First-principles data

Co2Se4Zn (P3m1) was studied in r2SCAN+rVV10, where its ΔHf equals -0.33 eV per atom.
Within HSE06, Be5N6Si2 (Cm) (spin polarisation off) is found to have a ΔHf of -1.20 eV per atom.
C20H56Br (Cmm2) was studied in r2SCAN+rVV10, where its ΔHf equals -0.18 eV per atom.
Within r2SCAN, N2SrTa (R-3m) is found to have a ΔHf of -1.21 eV per atom.
Within r2SCAN+rVV10, trifluoramine (I23) is found to have a ΔHf of -0.55 eV per atom.
CsS6Sn4Tl3 (R3) was studied in r2SCAN+rVV10, where its ΔHf equals -0.51 eV per atom.
Within r2SCAN, B3CuS4 (C2/m) is found to have a ΔHf of -0.42 eV per atom.
Within r2SCAN, BNi4Si (P21/m) is found to have a ΔHf of -0.36 eV per atom.
Within HSE06+D3, zinc(II) fluoride (P-3m1) is found to have a ΔHf of -2.37 eV per atom. Measurements on ZnF2 (P42/mnm) find a formation enthalpy of -736.4 kJ/mol, or -2.544 eV/atom (298 K).
Within r2SCAN, Mg2NPb (R-3m) is found to have a ΔHf of -0.52 eV per atom.
Al3LuS6 (R3) was studied in r2SCAN, where its ΔHf equals -1.43 eV per atom.
N6Na2Sr (Immm) was studied in r2SCAN, where its ΔHf equals -0.24 eV per atom.
Within r2SCAN, terbium metaborate (Pca21) is found to have a ΔHf of -2.96 eV per atom.
Within r2SCAN+U, orthorhombic perovskite dysprosium cobaltate is found to have a ΔHf of -2.62 eV per atom.
fluorite-type niobium dihydride (Fm-3m) was studied in r2SCAN, where its ΔHf equals -0.27 eV per atom.
Within r2SCAN, La2RhIrB2 (P21) is found to have a ΔHf of -0.74 eV per atom.
Within r2SCAN+rVV10, As2O2Se (P1) is found to have a ΔHf of -0.90 eV per atom.
Within r2SCAN, Mn4O8Rb (Cm) is found to have a ΔHf of -2.08 eV per atom.
Within rev-vdW-DF2, B3N3Sb4Te3 (P3) is found to have a ΔHf of -0.64 eV per atom.
ordered Sb2Se1.5S1.5 (P21/m) was studied in r2SCAN+rVV10, where its ΔHf equals -0.30 eV per atom.
ordered WSe0.5S1.5 (P-6m2) was studied in HSE06+D3, where its ΔHf equals -0.83 eV per atom.
Within r2SCANh, Tl6TeO12 (R-3) is found to have a ΔHf of -0.86 eV per atom.
As2In2MgS2Se2 (P-3m1) was studied in r2SCAN+rVV10, where its ΔHf equals -0.73 eV per atom.
CN7Nb2Ti6 (R-3m) was studied in r2SCAN, where its ΔHf equals -1.67 eV per atom.